First-principles data

r2SCAN+rVV10 predicts that Si- and Ce-codoped o-HfO2 (Pca2₁), Si at 3.12% and Ce at 3.12% of the cation sublattice (zero external stress, random alloy modelled by one Hf30SiCeO64 SQS) has an average effective coordination number of O of 3.3 and a mean interatomic distance from O to its bonded neighbors of 2.112 Å. r2SCAN+rVV10 predicts that Ba- and Mo-codoped o-HfO2 (Pca2₁), Ba at 3.12% and Mo at 3.12% of the cation sublattice (zero external stress, random alloy modelled by one Hf30BaMoO64 SQS) has an average effective coordination number of O of 3.3 and a mean interatomic distance from O to its bonded neighbors of 2.121 Å. r2SCAN+rVV10 predicts that antipolar orthorhombic (Pbca) HfO2 co-doped with 6.25 cat.% Y and 6.25 cat.% Nb (epitaxially strained to the (001) plane of the polar phase at -2% biaxial strain, in its own lowest-energy orientation, single Hf28Y2Nb2O64 SQS) has an average effective coordination number of O of 3.4 and a mean interatomic distance from O to its bonded neighbors of 2.130 Å.